{"compound": "tetragonal CClN", "space_group": "I4mm", "system": "at 3 GPa", "method": "r2SCAN+D3(BJ)", "hole eff. mass (directional harmonic avg.) [m_e]": 1.201}
{"compound": "Ca2RhZnO6", "space_group": "C2/m", "method": "v2-sregTM", "magnetic moment per atom [μB/atom]": 0.3}